DFT results

Q: What does DD-r2SCAN give for the H–O complex (Hᵢ–Oᵢ) in monoclinic HfO₂ (spin magnetic moments of 0 and 1 μB in charge states +1 and 0, respectively, metastable in charge state 0) (remark: a lower electronic state was found; one charge is never the lowest (negative U); such values missed their lab check)?
A: The relaxation energy (charge +1, from the geometry of charge 0) is 2.89 eV, the Huang Rhys factor (charge +1, from the geometry of charge 0) is 59, the effective phonon energy (charge +1, along the +1/0 configuration coordinate) is 47 meV and the effective phonon energy (charge 0, along the +1/0 configuration coordinate) is 33 meV.